DFT results

Formula; System; Theory; Remark; Quadrupole coupling C_Q of ¹¹⁵In [MHz]
low-density amorphous InGaZnO4 (4.75 g/cm³); "In atom (bonded to 5 O; 3.91 Å from the defect) at an O vacancy holding one H (charge +1; as H on metal; the missing O was bonded to 2 In and 1 Ga; nearest metals Ga at 1.9 Å, In at 2.1 Å, In at 2.5 Å, Ga at 3.3 Å and In at 3.7 Å)"; HSE06 on r2SCAN geometries; "such values missed their lab check, which had only other elements; a learned potential made the glass; the sign means little, as η is near 1"; -245